Au1 In1 O2 (space group P4mm); MACE-MPA-0 (machine-learned potential) (remark: doubtful: it includes the strain energy of another functional's geometry); ΔHf -0.39 eV per atom
MgZn7O8 (space group Pm), -1% uniaxial strain along [001]; GGA-PBEsol; hole effective mass (harmonic mean over directions) 0.506 m_0